CuBSeS (I2₁2₁2₁, #24), 1/1 SL
functional: HSE06 hybrid DFT
mean distance from S to its 2 nearest neighbours: 1.937 Å

ordered Si₀.₅Ge₀.₅S₂ (P2₁, #4)
functional: HSE06+D3
mean distance from S to its 2 nearest neighbours: 2.173 Å